Compound	Space group	System	Theory	Minimum P-Ti distance [angstrom]	Minimum P-Al distance [angstrom]	P–vacancy distance (vacancy on the nearest ideal Al site) [angstrom]
TiAl3	I4/mmm	P bound to the Ti vacancy, P next to 3 Ti and 9 Al, one Al atom moved from its own site to a site of Ti	r2SCAN	2.44	2.64	0.18